{"formula": "InAlW2O8", "sg": "P-3m1", "xc": "r2SCAN", "theoretical band gap [eV]": 4.17}
{"formula": "zavaritskite (bismuth oxyfluoride)", "sg": "P4/nmm", "xc": "evGW0", "theoretical band gap [eV]": 4.90, "measured": "band gap = 3.64 eV"}
{"formula": "Bi2YLi2", "sg": "P-3m1", "xc": "r2SCAN+rVV10", "theoretical band gap [eV]": 0.00}
{"formula": "Tl2OHCl", "sg": "P2_1/m", "xc": "DD-r2SCANH with spin-orbit coupling", "theoretical band gap [eV]": 3.39}